rutile TiO$_{2}$ codoped with 1 La_Ti and 1 Sb_Ti per 8 f.u., energetically most favorable arrangement found, no external stress, C2 space group, axes of the rutile parent cell with a ≤ b, single-domain fixed-cell response at 0 K
functional: PBEsol
remark: the same calculation in r2SCAN+rVV10 missed its lab check; the rutile cell is partly reconstructed; functionals give different forms of the rutile cell; the cell is polar, so this may be a frozen ferroelectric's response; undoped rutile TiO2 comes out much too soft
large-signal permittivity along c over ±1 MV/cm: 50.3
field-induced polarization at 1 MV/cm along the c axis: 4.37 μC/cm²
stored energy density at 1 MV/cm along the c axis: 2.15 J/cm³

(111) superlattice composed of the perovskites SrTiO$_{3}$ and BaTiO$_{3}$, 3 and 1 cation planes in turn, stress-free, space group Cm, pseudocubic axes a ≤ b ≤ c, single domain at 0 K and fixed strain
functional: PBEsol
remark: the same calculation in r2SCAN+rVV10 missed its lab check; seems to include a switch that may be irreversible; the cell is polar, so this may be a frozen ferroelectric's response; its symmetry isn't settled; omits the quantum motion that keeps real SrTiO3 non-polar
relative permittivity perpendicular to the layers, evaluated between ±1 MV/cm: 379
polarization induced by 1 MV/cm (normal to the layers, in the stiffer sense): 26.36 μC/cm²
energy density stored at 1 MV/cm (normal to the layers, in the stiffer sense): 4.50 J/cm³
polarization induced by 1 MV/cm (normal to the layers, in the softer sense): 40.54 μC/cm²
energy density stored at 1 MV/cm (normal to the layers, in the softer sense): 4.59 J/cm³

NaCl-type MgO with 1 Sr substituted for Mg per 16 formula units, stress-free, space group Im-3m, pseudocubic axes a ≤ b ≤ c, single domain at 0 K and fixed strain
functional: PBEsol
remark: not checked against measurements; r2SCAN+rVV10 misses the rise in permittivity seen in real (Be,Mg)O films
large-signal permittivity along c over ±1 MV/cm: 13.0
field-induced polarization at 1 MV/cm along the c axis: 1.06 μC/cm²
stored energy density at 1 MV/cm along the c axis: 0.53 J/cm³

(111) superlattice composed of the perovskites SrTiO$_{3}$ and LaAlO$_{3}$, single I$\bar{4}$ domain at 0 K, 1 then 1 cation planes repeated, cell clamped at its stress-free dimensions, pseudocubic axes c ≥ b ≥ a
functional: r2SCAN+rVV10 with PBEsol's Born charges and ε∞
remark: this method missed its lab check; its symmetry isn't settled; omits the quantum motion that keeps real SrTiO3 non-polar
relative permittivity perpendicular to the layers, evaluated between ±1 MV/cm: 44.9
polarization induced by 1 MV/cm (normal to the layers, in the stiffer sense): 3.80 μC/cm²
energy density stored at 1 MV/cm (normal to the layers, in the stiffer sense): 1.73 J/cm³
polarization induced by 1 MV/cm (normal to the layers, in the softer sense): 3.98 μC/cm²
energy density stored at 1 MV/cm (normal to the layers, in the softer sense): 1.78 J/cm³

rutile cell of 8 TiO$_{2}$ formula units in which silicon replaces 1 of the titanium atoms, monodomain epitaxial (110) film, misfit strain -2%, C2/m symmetry, a ≤ b in the ideal rutile setting, at 0 K and constant strain
functional: PBEsol
remark: the same calculation in r2SCAN+rVV10 missed its lab check; for one orientation of the dopants; undoped rutile TiO2 comes out much too soft
effective dielectric constant perpendicular to the film plane over a ±1 MV/cm field range: 64.4
out-of-plane induced polarization at 1 MV/cm: 5.61 μC/cm²
energy density ∫E dP on charging to 1 MV/cm along the surface normal: 2.80 J/cm³

rutile TiO$_{2}$, monodomain epitaxial (110) film, misfit strain 0%, P42/mnm symmetry, a ≤ b in the ideal rutile setting, at 0 K and constant strain
functional: r2SCAN+rVV10 with PBEsol's Born charges and ε∞
remark: this method missed its lab check; undoped rutile TiO2 comes out much too soft
effective dielectric constant perpendicular to the film plane over a ±1 MV/cm field range: 193
out-of-plane induced polarization at 1 MV/cm: 17.04 μC/cm²
energy density ∫E dP on charging to 1 MV/cm along the surface normal: 7.27 J/cm³

perovskite-type SrTiO$_{3}$ in which hafnium replaces 3 of the titanium atoms in 8 formula units, constant-strain, single-domain values at 0 K for one stress-free quasirandom P1 structure, pseudocubic axes ordered a ≤ b ≤ c
functional: PBEsol
remark: the same calculation in r2SCAN+rVV10 missed its lab check; seems to include a switch that may be irreversible; the cell is polar, so this may be a frozen ferroelectric's response; omits the quantum motion that keeps real SrTiO3 non-polar
effective k value along b over ±1 MV/cm: 195
induced polarization along b at 1 MV/cm (stiffer sense): 5.07 μC/cm²
energy stored per unit volume in a 1 MV/cm field along the stiffer of the ±b directions: 2.40 J/cm³
field-induced polarization at 1 MV/cm along b in the softer sense: 29.20 μC/cm²
energy storage density at 1 MV/cm along b, in the softer direction: 7.02 J/cm³

rutile TiO$_{2}$, (001) film clamped to the lattice of RuO2, space group P42/mnm, the ideal rutile cell's axes a ≤ b, single domain at 0 K and fixed strain
functional: PBEsol
remark: the same calculation in r2SCAN+rVV10 missed its lab check; undoped rutile TiO2 comes out much too soft
effective dielectric constant perpendicular to the film plane over a ±1 MV/cm field range: 294
out-of-plane induced polarization at 1 MV/cm: 25.97 μC/cm²
energy density ∫E dP on charging to 1 MV/cm along the surface normal: 11.37 J/cm³

(001)-stacked superlattice of SrO and BaO, both in the sodium chloride structure, 2 and 2 cation planes in turn, stress-free, space group P4/nmm, pseudocubic axes a ≤ b, single domain at 0 K and fixed strain
functional: r2SCAN+rVV10 with PBEsol's Born charges and ε∞
remark: not checked against measurements
relative permittivity perpendicular to the layers, evaluated between ±1 MV/cm: 27.6
out-of-plane ΔP at E = 1 MV/cm: 2.35 μC/cm²
capacitive energy density with an electric field of 1 MV/cm across the layers: 1.17 J/cm³

NaCl-type MgO with 2 Be substituted for Mg per 16 formula units, one quasi-random cell, (001) film at -1% biaxial strain, space group P1, pseudocubic axes a ≤ b, single domain at 0 K and fixed strain
functional: r2SCAN+rVV10 with PBEsol's Born charges and ε∞
remark: not checked against measurements; r2SCAN+rVV10 misses the rise in permittivity seen in real (Be,Mg)O films
effective dielectric constant perpendicular to the film plane over a ±1 MV/cm field range: 10.2
induced OOP polarization at 1 MV/cm (dielectrically stiffer sense): 0.81 μC/cm²
out-of-plane W$_{st}$ at 1 MV/cm (stiffer field polarity): 0.41 J/cm³

rutile TiO$_{2}$, (101) film strained 50% of the way to the lattice of RhO2, space group P21/c, the ideal rutile cell's axes, single domain at 0 K and fixed strain
functional: LDA
remark: the same calculation in r2SCAN+rVV10 missed its lab check; undoped rutile TiO2 comes out much too soft
effective dielectric constant perpendicular to the film plane over a ±1 MV/cm field range: 224
out-of-plane induced polarization at 1 MV/cm: 19.77 μC/cm²
energy density ∫E dP on charging to 1 MV/cm along the surface normal: 9.06 J/cm³

Ruddlesden-Popper-type Sr$_{3}$Ti$_{2}$O$_{7}$ with 1 La and 1 Sc substituting for Sr and Ti, respectively, per 2 formula units, lowest arrangement found, stress-free, space group P1, the ideal Ruddlesden-Popper cell's axes a ≤ b, single domain at 0 K and fixed strain
functional: LDA
remark: the same calculation in r2SCAN+rVV10 missed its lab check; the cell is polar, so this may be a frozen ferroelectric's response
large-signal permittivity along a over ±1 MV/cm: 68.6
induced polarization P$_{ind}$ (1 MV/cm, E ∥ a, stiffer sense): 5.58 μC/cm²
a-axis stored energy density U at 1 MV/cm for the stiffer polarity: 2.66 J/cm³
dielectric polarisation induced along a by a 1 MV cm⁻¹ field in the higher-permittivity sense: 6.39 μC/cm²
energy-storage density W at E = 1 MV/cm (E ∥ a, softer sense): 3.17 J/cm³